formula  system  functional  remark  Mo Bader charge (ground state) [e]  Q_Bader of Mo (final state, incl. core-hole charge) [e]  peak-to-peak variation of the initial-state molybdenum 3d5/2 shift among like atoms [eV]
bare Mo(110)  surface Mo atom (bonded to 10 Mo, and to I of the adsorbate; level with the adsorbate-free surface's top heavy atom; one of 8 alike) beside reacted TiI4 (split into I3Ti (on Mo) and I (on Mo)), coverage 0.89 per nm²  r²SCAN on r²SCAN+rVV10 geometries  other products may be lower  0.02  -0.40  0.06